PET-OMat-S (machine-learned potential) gives MoCaSe4 (space group I41/a, tetragonal) an elastic stiffness constant C44 of 8.65 GPa, a Voigt-Reuss-Hill Poisson ratio ν_VRH of 0.374, a longitudinal wave velocity of the polycrystalline aggregate of 3.105 km s⁻¹, a transverse sound velocity v_t of the polycrystalline aggregate of 1.393 km s⁻¹ and a Debye temperature from elastic constants of 154.2 K.
B1WC predicts that AlGa2BSb4 (space group P-42m, tetragonal) has a calculated band gap of 0.71 eV.